Computed values

clean (100) surface of TiN, reaction [C2H5S]* + Mo(CO)6 → [C2H5S]Mo(CO)5* + CO at a full inhibitor layer of ethanethiol (bound by EtSH → C2H5S* + ½ H2; 5.0 per nm²), A = 1.78 nm² per cell / rev-vdW-DF2//r2SCAN+rVV10 (remark: not checked against measurements; an unconfirmed saddle; other bonds change too) / ETS − E(separated reactants) 1.38 eV
amorphous HfO2 with 6.7 OH/nm², reaction O-H* + GaCl3 → O-GaCl2* + HCl at a full inhibitor layer of (dimethylamino)trimethylsilane (bound by SiMe3(NMe2) + H* → SiC3H9* + C2H7N; 2.5 per nm²), less one molecule per cell,, A = 1.19 nm² per cell / rev-vdW-DF2//r2SCAN+rVV10 (remark: not checked against measurements; one patch of a glass that a learned potential made) / reaction energy from the separated reactants to the adsorbed products -1.38 eV / reaction energy to the fully separated products, referenced to the separated reactants -1.08 eV
bare W(110), TaCl5 adsorbed on a full inhibitor layer of aniline (bound by aniline → C6H6N* + ½ H2; 2.7 per nm²), 1.48 nm² cell, gas at 10 Pa / transition-state theory on r2SCAN+rVV10 (remark: not checked against measurements; with estimated vibrations) / base-10 logarithm of the equilibrium fractional coverage of the intact adsorbate at 400 °C, without reactions -5.0
clean (111) facet of Cu, reaction MoO2(acac)2 → MoO2(acac)* + acac* (MoO2(acac)2 = bis(acetylacetonato)dioxomolybdenum), supercell area 1.48 nm², p_gas = 10 Pa / transition-state theory on rev-vdW-DF2//r2SCAN+rVV10 (remark: this method missed its lab check on sticking probabilities; a higher saddle may lie on the way; crowded by its periodic images; the saddle may be that of another motion; with estimated vibrations) / log10[k(250 °C)/s⁻¹] for the adsorbed precursor state reacting -2.2